DFT results

Crystal & Case & Functional & Remark & Thermochemical threshold Eth(0 K) [eV] \\
\hline
gas-phase dissociative electron attachment e⁻ + ZnMe(CH2SiMe3) → Zn(CH2SiMe3) + CH3⁻ & - & PBE0-D3(BJ)//ωB97X-D3(BJ) & not checked against measurements & 3.11 \\
reaction AsClBr2(g) + e⁻ → AsBr2(g) + Cl⁻(g) & - & r2SCAN-D4//ωB97X-D3(BJ) & not checked against measurements & -0.46 \\
gas-phase dissociative electron attachment e⁻ + Si(CH2tBu)(OMe)3 → Si(CH2tBu)(OMe)2 + OCH3⁻ & - & r2SCAN-D4//ωB97X-D3(BJ) & not checked against measurements & 3.51 \\
polar dissociation of an isolated BFI2 molecule to BFI⁺ and I⁻ by electron impact & - & CCSD(T)//ωB97X-D3(BJ) & not checked against measurements & 7.78 \\
gas-phase dissociative ionization e⁻ + IrCp(CO)(NMe3) → IrCp(NMe3)⁺ (rearranged) + CO + 2 e⁻ & - & ωB97M-V//ωB97X-D3(BJ) & not checked against measurements & 7.99 \\
electron-impact cracking of GeH3Cl gas to GeH2Cl⁺ + H + 2e⁻ & - & r2SCAN-D4//ωB97X-D3(BJ) & not checked against measurements & 11.49 \\
gas-phase dissociative electron attachment e⁻ + ZnEt(NCO) → ZnEt + NCO⁻ & - & PBE0-D3(BJ)//ωB97X-D3(BJ) & not checked against measurements & 1.06 \\
the gas-phase dissociative electron attachment e⁻ + AsH2(SiMe3) → AsH(SiMe3) + H⁻ & - & PBE0-D3(BJ)//ωB97X-D3(BJ) & not checked against measurements & 2.44 \\
polar dissociation of an isolated SbFCl molecule to SbF⁺ and Cl⁻ by electron impact & - & B2GP-PLYP-D3(BJ)//ωB97X-D3(BJ) & not checked against measurements & 8.34 \\
the gas-phase ion-pair formation e⁻ + LaH → La⁺ + H⁻ + e⁻ & - & ωB97M-V//ωB97X-D3(BJ) & not checked against measurements; spin-contaminated; an atom's spin-orbit lowering may be too small & 7.43 \\
gas-phase dissociative electron attachment e⁻ + HfPhCl3 → HfPhCl2 + Cl⁻ & - & r2SCAN-D4//ωB97X-D3(BJ) & not checked against measurements & 1.83 \\
gas-phase dissociative electron attachment e⁻ + acnac → CH3C(O)CHC(CH3)NCH2 + H⁻ & parent molecule: the neutral radical of the 4-methylamino-3-penten-2-onato ligand & B2GP-PLYP-D3(BJ)//ωB97X-D3(BJ) & not checked against measurements & 1.26 \\
gas-phase reaction e + BH2(PH3) → PH3⁺ + BH2 + 2e & - & ωB97M-V//ωB97X-D3(BJ) & not checked against measurements & 11.33 \\
gas-phase dissociative electron attachment e⁻ + ZnEt(vinyl) → Zn(vinyl) + C2H5⁻ & - & B2GP-PLYP-D3(BJ)//ωB97X-D3(BJ) & not checked against measurements & 3.19 \\
electron-impact ion-pair formation from gas-phase HC3N producing NCC⁻ and CH⁺ & parent molecule: cyanoacetylene & CCSD(T)//ωB97X-D3(BJ) & not checked against measurements & 17.03 \\
electron-impact ion-pair formation from gas-phase CHF2OCH3 producing CHF2O⁻ and CH3⁺ & parent molecule: difluoromethyl methyl ether & ωB97M-V//ωB97X-D3(BJ) & not checked against measurements & 9.94 \\